Ga-substituted rutile TiO₂ (8-f.u. supercell, 2 Ga_Ti, 1 oxygen vacancy), most stable ordering in the search, (110) layer under +2% equibiaxial strain, P1 phase, a ≤ b along the ideal rutile axes by DFT-LDA (remark: not checked against measurements; for one orientation of the dopants; undoped rutile TiO2 comes out much too soft; includes local shifts around the defects) -> mean polar displacement of Ti along a 0.094 Å, mean polar displacement of Ti along b 0.001 Å, mean polar displacement of Ti along c 0.066 Å
rutile TiO2 with 2 Y for Ti and 1 O vacancy in 8 formula units, lowest arrangement found, (001) film at +2% biaxial strain, space group Imm2, the ideal rutile cell's axes a ≤ b by DFT-LDA (remark: not checked against measurements; undoped rutile TiO2 comes out much too soft; includes local shifts around the defects) -> mean polar displacement of Ti along a 0.075 Å, mean polar displacement of Ti along b 0.075 Å, mean polar displacement of Ti along c 0.000 Å, ionic polarization from formal charges 7.7 μC/cm²